Simulation summary

Within DFT-LDA, VPtTe4 [P2/m] (-1% biaxial strain in the (001) plane) is found to have a DOS within ~0.2 eV of E_F of 0.636 states/eV per atom, a spin polarisation in the vicinity of the Fermi level of 49.80 % and a largest on-site spin moment of 1.570 μ_B.

Within GGA-PBE, CoCuRu [I4mm] is found to have a DOS within ~0.2 eV of E_F of 1.198 states/eV per atom, an average Fermi velocity of 2.862 10⁵ m/s, a spin polarisation in the vicinity of the Fermi level of -0.07 %, a largest on-site spin moment of 0.531 μ_B, an intraband plasma frequency ω_p (isotropic average) of 5.160 eV and an unscreened plasma energy in the basal plane of 5.557 eV.

Within PW91, C₂Nb₄PS [P-6m2] (-1.2% (0001) biaxial strain) is found to have a DOS within ~0.2 eV of E_F of 0.429 states/eV per atom.

Within r²SCAN, Ge₃La [Pm-3m] is found to have a DOS within ~0.2 eV of E_F of 0.563 states/eV per atom, a G_H of 41.14 GPa, a Hill-averaged Young's modulus of 103.7 GPa, an elastic modulus C11 of 116.7 GPa, an elastic modulus C12 of 50.14 GPa and an elastic modulus C44 of 47.39 GPa.

Nb3Cr2N5 [C2/m] was studied in DFT-LDA, where its DOS within ~0.2 eV of E_F equals 0.572 states/eV per atom, its spin polarisation in the vicinity of the Fermi level equals 21.35 % and its largest on-site spin moment equals 2.261 μ_B.

Ti4PtSi3 [Pm] was studied in GGA-PBEsol, where its DOS within ~0.2 eV of E_F equals 0.798 states/eV per atom.

Within GGA-PBEsol, NbMoN2 [P-3m1] (+3% shear strain between [1-100] and [0001]) is found to have a DOS within ~0.2 eV of E_F of 0.387 states/eV per atom, a strain energy E_s of 8.045 meV/atom and a shearing stress (τ) of 8.476 GPa.

Within GGA-PBEsol, rock-salt indium antimonide [Fm-3m] (+1% uniaxial deformation along [111]) (remark: doubtful: the k-mesh, or the interpolation on it, may be too coarse) is found to have a DOS within ~0.2 eV of E_F of 0.614 states/eV per atom and an average Fermi velocity of 10.09 10⁵ m/s.

ordered HfS₁.₅Se₀.₅ [P3m1] (using the Mo₂S₃Se cell parameters) was studied in r2SCAN+rVV10, where its DOS within ~0.2 eV of E_F equals 0.340 states/eV per atom.

HfO₄W [Cmmm] (using the HfVO₄ cell parameters) was studied in GGA-PBEsol, where its DOS within ~0.2 eV of E_F equals 0.681 states/eV per atom.

AsGa₃InN₃ [P3m1] was studied in WC, where its DOS within ~0.2 eV of E_F equals 0.120 states/eV per atom.

AsHTe₃ [R-3] (under 2 GPa) was studied in PBE+D4, where its DOS within ~0.2 eV of E_F equals 0.444 states/eV per atom.

Within GGA-PBEsol, niobium monoxide (NbO) [Pm-3m] (+1% (001) biaxial strain) is found to have a DOS within ~0.2 eV of E_F of 0.382 states/eV per atom, a strain energy E_s of 4.748 meV/atom and a direction-averaged in-plane stress σ_ip (positive for tension) of 6.032 GPa.

Ag₃Au₃Sn₂ [Amm2] (-1.2% (001) biaxial strain) was studied in DFT-LDA (remark: doubtful), where its DOS within ~0.2 eV of E_F equals 0.243 states/eV per atom and its strain energy E_s equals 1.386 meV/atom.

Within revPBE, MnO₂Zn [P3m1] (remark: not the ground state) is found to have a DOS within ~0.2 eV of E_F of 0.103 states/eV per atom, a spin polarisation in the vicinity of the Fermi level of 78.48 % and a largest on-site spin moment of 4.306 μ_B.

C54-titanium disilicide (under 12 GPa) was studied in WC, where its DOS within ~0.2 eV of E_F equals 0.346 states/eV per atom.